formula & space group & theory & elastic constant C12 [GPa] & elastic constant C44 [GPa] & maximum local spin moment [μ_B] & ν_H \\
\hline
WVSi & F-43m & DFT (PBEsol) & 162.6 & 17.78 & 0.953 & 0.475 \\